DFT results

Compound, System, Functional, Remark, "O 1s binding energy shift in the initial-state approximation, relative to the O mean in the pristine film [eV]", Initial-state oxygen 1s core-electron binding energy minus that of the same atom without the defect [eV]
amorphous-phase InGaZnO4, "O atom (bonded to 3 In; 1.83 Å from the defect) at interstitial H (charge -1; as a hydroxyl; nearest metals Ga at 2.5 Å, In at 2.7 Å, In at 2.9 Å, In at 2.9 Å and Zn at 3.0 Å)", DFT-r2SCAN, "not checked against measurements; a learned potential made the glass; it may ionize in a larger cell; metals trap two of the electrons, and in HSE06 such forms are almost never as stable as charge +1; includes a lasting rearrangement of the glass; without the cell's charged background, about 0.2 eV higher per unit of positive charge; with the core hole its sign may differ", -0.01, 0.41